DFT results

URhGa₅ (space group #123) | DFT (r2SCAN) | plasma frequency 3.27 eV | rms Fermi velocity 4.43 ×10⁵ m/s | resistivity times mean free path 21.6 ×10⁻¹⁶ Ω m² | lowest plasma frequency 2.78 eV | highest plasma frequency 3.49 eV | resistivity times mean free path along best axis 19.7 ×10⁻¹⁶ Ω m²
Mn3Sn2Ge (space group P6/mmm) | DFT (r2SCAN) | plasma frequency 4.24 eV | rms Fermi velocity 5.72 ×10⁵ m/s | resistivity times mean free path 16.8 ×10⁻¹⁶ Ω m² | lowest plasma frequency 3.41 eV | highest plasma frequency 5.53 eV | resistivity times mean free path along best axis 11.7 ×10⁻¹⁶ Ω m²
LaPtZn2Ga (space group Imm2) | DFT (r2SCAN) | plasma frequency 5.13 eV | rms Fermi velocity 5.53 ×10⁵ m/s | resistivity times mean free path 11.0 ×10⁻¹⁶ Ω m² | lowest plasma frequency 3.99 eV | highest plasma frequency 5.65 eV | resistivity times mean free path along best axis 9.02 ×10⁻¹⁶ Ω m²
Nb₄MoSe₁₀ (space group #160) | r2SCAN+rVV10 | plasma frequency 1.29 eV | rms Fermi velocity 2.05 ×10⁵ m/s | resistivity times mean free path 71.4 ×10⁻¹⁶ Ω m² | lowest plasma frequency 0.53 eV | highest plasma frequency 1.53 eV | resistivity times mean free path along best axis 50.0 ×10⁻¹⁶ Ω m²
Rb₃U₃TiS₈ (space group #166) | r2SCAN+rVV10 | plasma frequency 1.01 eV | rms Fermi velocity 1.94 ×10⁵ m/s | resistivity times mean free path 99.6 ×10⁻¹⁶ Ω m² | lowest plasma frequency 0.26 eV | highest plasma frequency 1.22 eV | resistivity times mean free path along best axis 69.1 ×10⁻¹⁶ Ω m²
Sc₃Ti (space group #25) | DFT (r2SCAN) | plasma frequency 1.09 eV | rms Fermi velocity 1.03 ×10⁵ m/s | resistivity times mean free path 46.3 ×10⁻¹⁶ Ω m² | lowest plasma frequency 0.80 eV | highest plasma frequency 1.46 eV | resistivity times mean free path along best axis 27.2 ×10⁻¹⁶ Ω m²
Sr₂PtCu₃ (space group #25) | DFT (r2SCAN) | plasma frequency 4.33 eV | rms Fermi velocity 6.58 ×10⁵ m/s | resistivity times mean free path 18.3 ×10⁻¹⁶ Ω m² | lowest plasma frequency 3.74 eV | highest plasma frequency 4.67 eV | resistivity times mean free path along best axis 15.3 ×10⁻¹⁶ Ω m²
Sc₂ZrNi₄Si₄ (space group #71) | DFT (r2SCAN) | plasma frequency 2.84 eV | rms Fermi velocity 2.94 ×10⁵ m/s | resistivity times mean free path 20.1 ×10⁻¹⁶ Ω m² | lowest plasma frequency 2.30 eV | highest plasma frequency 3.60 eV | resistivity times mean free path along best axis 14.3 ×10⁻¹⁶ Ω m²
Ba₃AgZn (space group #12) | DFT (r2SCAN) | plasma frequency 1.63 eV | rms Fermi velocity 2.26 ×10⁵ m/s | resistivity times mean free path 46.8 ×10⁻¹⁶ Ω m² | lowest plasma frequency 1.12 eV | highest plasma frequency 2.05 eV | resistivity times mean free path along best axis 32.5 ×10⁻¹⁶ Ω m²
EuIrP (space group #198) | DFT (r2SCAN) | plasma frequency 2.04 eV | rms Fermi velocity 2.06 ×10⁵ m/s | resistivity times mean free path 36.7 ×10⁻¹⁶ Ω m² | spin polarisation of current -54 %
HfTiNb (space group #12) | DFT (r2SCAN) | plasma frequency 3.47 eV | rms Fermi velocity 2.92 ×10⁵ m/s | resistivity times mean free path 12.8 ×10⁻¹⁶ Ω m² | lowest plasma frequency 3.12 eV | highest plasma frequency 3.96 eV | resistivity times mean free path along best axis 10.4 ×10⁻¹⁶ Ω m²
Ta₄AuC₂P (space group #187) | DFT (r2SCAN) | plasma frequency 4.11 eV | rms Fermi velocity 5.05 ×10⁵ m/s | resistivity times mean free path 15.7 ×10⁻¹⁶ Ω m² | lowest plasma frequency 3.31 eV | highest plasma frequency 4.46 eV | resistivity times mean free path along best axis 13.5 ×10⁻¹⁶ Ω m²
Ca₂SnSbO₆ (space group #11) | DFT (r2SCAN) | plasma frequency 2.32 eV | rms Fermi velocity 5.30 ×10⁵ m/s | resistivity times mean free path 51.6 ×10⁻¹⁶ Ω m² | lowest plasma frequency 1.28 eV | highest plasma frequency 3.39 eV | resistivity times mean free path along best axis 26.0 ×10⁻¹⁶ Ω m²
BaPd6Al12 (space group R-3m) | DFT (r2SCAN) | plasma frequency 2.30 eV | rms Fermi velocity 3.97 ×10⁵ m/s | resistivity times mean free path 40.7 ×10⁻¹⁶ Ω m² | lowest plasma frequency 1.97 eV | highest plasma frequency 2.85 eV | resistivity times mean free path along best axis 28.2 ×10⁻¹⁶ Ω m²
Ti5Ga3Al (space group P63/mcm) | DFT (r2SCAN) | plasma frequency 1.89 eV | rms Fermi velocity 1.84 ×10⁵ m/s | resistivity times mean free path 28.3 ×10⁻¹⁶ Ω m² | lowest plasma frequency 1.54 eV | highest plasma frequency 2.43 eV | resistivity times mean free path along best axis 18.0 ×10⁻¹⁶ Ω m²
Cs₂HgI (space group #63) | r2SCAN+rVV10 | plasma frequency 2.26 eV | rms Fermi velocity 4.90 ×10⁵ m/s | resistivity times mean free path 49.9 ×10⁻¹⁶ Ω m² | lowest plasma frequency 0.33 eV | highest plasma frequency 3.22 eV | resistivity times mean free path along best axis 27.3 ×10⁻¹⁶ Ω m²